First-principles data

Task: estimate the r2SCAN molecular dynamics result for one impact of a neutral 50 eV Ar atom on α-quartz SiO₂(0001) with 9.7 geminal silanols per nm², after adding 2.8 HCl per nm² (incident along the normal, on a line that passes 1.88 Å from Cl 2.1 Å above the top and 0.48 Å from H 0.6 Å above the top, slab at 0 K) (remark: the total energy wasn't well conserved; the slab is thin for this impact; one trajectory, not a mean).
Answer: kinetic energy of the remaining atoms at the end of the simulation (347 fs) 9.96 eV, ΔPE at the last time step (347 fs) 17.38 eV and E_diss (damping into the surrounding solid, end of the 347 fs run) 19.90 eV

Q: What does r2SCAN molecular dynamics give for one impact of a neutral 5 eV F atom on substrate-free single-layer h-BN (incident along the normal, aimed at a point 0.1 Å from the highest B atom, on a line that passes 0.10 Å from B at the top and 1.38 Å from N at the top, slab at 0 K) (remark: an atom too slow to escape was removed all the same; one trajectory, not a mean)?
A: The kinetic energy of the remaining atoms at the end of the simulation (148 fs) is 2.42 eV, the ΔPE at the last time step (148 fs) is 2.17 eV and the E_diss (damping into the surrounding solid, end of the 148 fs run) is 0.21 eV.

Task: estimate the r2SCAN molecular dynamics result for one impact of a neutral 25 eV Ar atom on α-Al₂O₃(0001) hydroxylated to 15.3 bridging OH per nm² (normal incidence, impact parameter 1.44 Å to H (0.8 Å above the top) and 0.95 Å to O (at the top), slab at 0 K) (remark: the total energy wasn't well conserved; one trajectory, not a mean).
Answer: kinetic energy of the remaining atoms at the end of the simulation (294 fs) 6.17 eV, ΔPE at the last time step (294 fs) 6.21 eV and E_diss (damping into the surrounding solid, end of the 294 fs run) 8.93 eV

Task: estimate the r2SCAN molecular dynamics result for one impact of a neutral 25 eV He atom on adsorbate-free W(100) (impacting along the normal, in-plane distances 1.45 Å and 1.70 Å from two uppermost W atoms, at 0 K) (remark: one trajectory, not a mean).
Answer: kinetic energy of the remaining atoms at the end of the simulation (205 fs) 4.00 eV, ΔPE at the last time step (205 fs) 4.67 eV and E_diss (damping into the surrounding solid, end of the 205 fs run) 0.94 eV